{"compound": "zinc blende gallium(III) arsenide", "space_group": "F-43m", "system": "As_Ga-B_Ga, charge +1, spin 1/2, about Cs symmetry, nucleus: As with 1 B at 2.13 Å, 2 Ga at 2.51 Å and 1 As at 2.65 Å, with the most spin", "method": "DD-PBE0 on HSE06 geometries", "remark": "the isotropic part lacks core polarization", "A_iso(⁷⁵As) [MHz]": 257, "⁷⁵As anisotropic hyperfine constant b (A∥ = a + 2b) [MHz]": 85.1}